Calculations on the reaction O-H* + Hf(NMe2)4 → O-Hf(NMe2)3* + HNMe2 (Hf(NMe2)4 = tetrakis(dimethylamido)hafnium) at a full inhibitor layer of benzotriazole (bound by benzotriazole + OH* → C6H4N3* + H2O; 4.2 per nm²), less one molecule per cell, on amorphous HfO2 with 6.7 OH per nm² (1.19 nm² cell, gas at 10 Pa) with transition-state theory on optB88-vdW//r2SCAN+rVV10 (remark: not checked against measurements; a lower path may exist; a surface atom is drawn up, over an unknown barrier; an unconfirmed saddle; one patch of a glass that a learned potential made; with estimated vibrations) yield a log10 of the rate constant of the reaction from the adsorbed state in s⁻¹ (250 °C) of -11.4.
With transition-state theory on rev-vdW-DF2//r2SCAN+rVV10, we obtain for the reaction O-[C3H9Si]* + Cu(dmap)2 → O-Cu(dmap)* + [C3H9Si]dmap (Cu(dmap)2 = bis(1-dimethylamino-2-propoxo)copper) at a full inhibitor layer of (dimethylamino)trimethylsilane (bound by SiMe3(NMe2) + H* → SiC3H9* + C2H7N; 0.7 per nm²) on SiOCH, modeled as methylated amorphous SiO₂ with 2.8 Si-CH₃ and 1.4 OH per nm² (surface cell area 1.45 nm², p = 10 Pa) (remark: not checked against measurements; one patch of a glass that a learned potential made; the slab may have a lower form; with estimated vibrations) a log10 of the rate constant of the reaction from the adsorbed state in s⁻¹ (250 °C) of -2.1.
Calculations on the reaction Hf(NMe2)4 → Hf(NMe2)3* + NMe2* (Hf(NMe2)4 = tetrakis(dimethylamido)hafnium) at a full inhibitor layer of octylphosphonic acid (bound by OctPO3H2 → PC8H18O3* + ½ H2; 5.4 per nm²) on clean W(110) surface (surface cell area 1.48 nm², p = 10 Pa) with transition-state theory on optB88-vdW//r2SCAN+rVV10 (remark: not checked against measurements; a surface atom is drawn up, over an unknown barrier; from a constrained structure, not a true saddle; its electronic state is in doubt; the inhibitors move aside, over an unknown barrier; with estimated vibrations) yield a log10 of the rate constant of the reaction from the adsorbed state in s⁻¹ (250 °C) of -140.3.
Calculations on the reaction [C3H3N2]* + Ru(tmm)(CO)3 → [C3H3N2]Ru(tmm)(CO)2* + CO (Ru(tmm)(CO)3 = tricarbonyl(trimethylenemethane)ruthenium) at a full inhibitor layer of imidazole (bound by imidazole → C3H3N2* + ½ H2; 4.4 per nm²), less one molecule per cell, on clean Ru(0001) surface (surface cell area 1.57 nm², p = 10 Pa) with transition-state theory on optB88-vdW//r2SCAN+rVV10 (remark: not checked against measurements; from a constrained structure, not a true saddle; other bonds change too; the top may be a constrained point on the way into the layer; with estimated vibrations) yield a log10 of the rate constant of the reaction from the adsorbed state in s⁻¹ (250 °C) of -3.7.